Simulation summary

| crystal | space group | system | theory | volume [Å³/atom] |
|---|---|---|---|---|
| Al2PAs | P3m1 | -2% uniaxial strain along [0001] | PET-MAD-S 1.6 (machine-learned potential) | 21.5 |